According to PBEsol, Hf3Fe in #63 ((001) biaxial strain, ε = +1%) has a density of states within about 0.2 eV of the Fermi energy of 1.113 states/eV per atom, an elastic strain energy of 2.071 meV/atom and an average in-plane stress (tensile positive) of 1.611 GPa.
At the HSE12 level, Mg2AgAl in P63/mmc shows a theoretical band gap of 0.00 eV.
At the PET-MAD-S 1.6 (machine-learned potential) level, Pb4ZnSeTe4 in Cm shows an average volume per atom of 34.4 A^3/atom.
At the PBEsol level, MgCrF5 in #15 (remark: doubtful) shows an effective mass of electrons of 2.35 mₑ.
According to SevenNet-l3i5 (machine-learned potential), LuCu6O8 in #225 (remark: without LO-TO splitting) has an ω_max(Γ) of 511 1/cm.
At the r2SCAN level, La3AuN3 in P4/mmm (+1.5% uniaxial strain along [100]) shows a density of states within about 0.2 eV of the Fermi energy of 0.255 states/eV per atom, an elastic strain energy of 1.984 meV/atom and a tension-positive uniaxial stress of 2.319 GPa.
At the LDA level, ZrTaSn2S8 in #10 shows a density of states within about 0.4 eV of the Fermi energy of 0.223 states/eV per atom.
According to r2SCAN, Ag3PSe4 in #31 has an average volume per atom of 24.3 A^3/atom.
According to MACE-MPA-0 (machine-learned potential), K2LiCuPbO4 in #8 has an average volume per atom of 15.4 A^3/atom.
According to PBEsol, WCu7 in Fm-3m has a bulk modulus of 179 GPa.
According to r2SCAN, CaTiIrAl in #129 ((110) biaxial strain, ε = -1%) has an elastic strain energy of 2.350 meV/atom and an average in-plane stress (tensile positive) of -2.028 GPa.
According to AM05, melilite-type Sr2MnGe2OS6 (ferromagnetic (100) sheets with alternating magnetization) has a net spin moment of 0.00 μ_B/atom.